1. W in Im$\bar{3}$m, cubic, ordered substitutional alloy with Sc occupying 1/16 of the W sites, neutral W15Sc cell of symmetry Pm-3m, in tension along [100], other stresses relaxed: PBEsol (remark: not checked against measurements; earlier instabilities weren't tested; too small to tell from the k-mesh's error) change in the ideal tensile strength from the pure host's -1.0 %